Computed values

## MgScY2, (110) surface slab, ca. 7 Å thick, outermost magnesium exchanged for aluminum
mBEEF results
work function φ: 3.06 eV